{"formula": "monoclinic SnGeSe4", "sg": "No. 11", "case": "two-dimensional crystal, number of layers: 1", "xc": "r2SCAN+D3(BJ)", "cleavage energy Ecl [J m-2]": 0.30}